InGaS2 [R3m], sheet, 1 layer | PBE+D3 (remark: doubtful) | electron affinity (EA) 4.51 eV
corundum-type Rh2O3, (0001) facet, thickness t = 18.7 Å | r2SCAN+D3(BJ) | electron affinity (EA) 4.36 eV
In4GaAlN6 [Cm], (010) surface, 10.2 Å film | DFT (PBEsol) | electron affinity (EA) 4.55 eV
3R-MoSSe [R3m], nanosheet, 2-layer | TPSS (remark: doubtful) | electron affinity (EA) 3.78 eV